Calculated properties

G0W0@ωB97X-D3(BJ)//ωB97X-D3(BJ) gives gaseous c-C4H2F4 (name: 3,3,4,4-tetrafluorocyclobutene) (remark: not checked against measurements) a binding energy of the occupied level numbered 13 from the HOMO, degenerate sets counted once of 20.3 eV, a binding energy of the occupied level numbered 14 from the HOMO, degenerate sets counted once of 23.0 eV, a binding energy of the occupied level numbered 15 from the HOMO, degenerate sets counted once of 28.6 eV, a binding energy of the occupied level numbered 16 from the HOMO, degenerate sets counted once of 37.8 eV and a binding energy of the occupied level numbered 17 from the HOMO, degenerate sets counted once of 39.6 eV.

G0W0@ωB97X-D3(BJ)//ωB97X-D3(BJ) gives gaseous SiCpMe2 (name: (cyclopentadienyl)dimethylsilicon) (remark: not checked against measurements) a binding energy of the occupied level numbered 13 from the HOMO, degenerate sets counted once of 15.3 eV, a binding energy of the occupied level numbered 14 from the HOMO, degenerate sets counted once of 15.7 eV, a binding energy of the occupied level numbered 15 from the HOMO, degenerate sets counted once of 17.1 eV, a binding energy of the occupied level numbered 16 from the HOMO, degenerate sets counted once of 17.8 eV, a binding energy of the occupied level numbered 17 from the HOMO, degenerate sets counted once of 18.1 eV and a binding energy of the occupied level numbered 18 from the HOMO, degenerate sets counted once of 22.1 eV.